Simulation summary

Task: estimate the r²SCAN ΔSCF on r²SCAN+rVV10 geometries result for a surface Ru atom (bonded to 6 Al and 4 Ru, and to N of the adsorbate; 0.2 Å above the adsorbate-free surface's top heavy atom) beside intact adsorbed tBuNH2 on bare, unpassivated (110) RuAl (adsorbed at an areal density of 1.00/nm²) (remark: its lab check passed, but had no case like this; its calibration, in a metal, may not carry over).
Answer: core-level Ru 3d5/2 binding energy (from the Fermi level, calibrated to one measured line) 278.86 eV

Q: What does PBEsol ΔSCF on r²SCAN+rVV10 geometries give for a surface Ru atom (bonded to 9 Ru, and to Al of the adsorbate; level with the adsorbate-free surface's top heavy atom; one of 2 alike) beside reacted AlHMe2 (split into CH4Al (on Ru) and CH3 (on Ru)) on clean Ru(0001) (adsorbed at an areal density of 0.99/nm²) (remark: its lab check passed, but had no case like this; other products may be lower)?
A: The core-level Ru 3d5/2 binding energy (from the Fermi level, calibrated to one measured line) is 279.56 eV and the core-level Ru 3d5/2 binding-energy shift (relative to the substrate's own line) is -0.43 eV.